Calculated properties

Pd3TeS3Se2 [Cm, monoclinic], same cell size and shape as Pt3TeS3Se2 / rVV10 / calculated band gap 0.0 eV